DFT results

Task: estimate the BLYP result for the neutral La vacancy (V<sub>La</sub>) (site 1 of 3) in La<sub>7</sub>Ir<sub>3</sub> (P6<sub>3</sub>mc, #186) (40-atom supercell).
Answer: density of states within about 0.4 eV of the Fermi level 1.086 states/eV per atom